formula, space group, system, functional, remark, calculated electronic band gap [eV]
Ga2NP, R3m, -, r2SCAN+rVV10, -, 0.0
KH, Fm-3m, "(001) surface, 11.2 Å film", DFT-HSE06, "doubtful: the cell, or its vacuum, may be too small for this result", 3.8